Computed values

formula & space group & functional & result \\
\hline
Y4Rh7Ge6 & Im-3m & revTPSS & computed band gap 0.00 eV \\
ZrSnW2N6 & P3 & r²SCAN+rVV10 & computed band gap 0.00 eV \\
trigonal Ni2Sb2Te5 & P-3m1, trigonal & r²SCAN+rVV10 & D_calc 7.20 g/cc; energy above the lowest-energy combination of other phases 43 meV/atom; cohesive energy of the solid 3.27 eV per atom; density of states at the Fermi level 0.32 per eV per atom \\
monoclinic CuRu2OI6 & C2/m, monoclinic & r²SCAN+rVV10 & E_form -0.21 eV per atom \\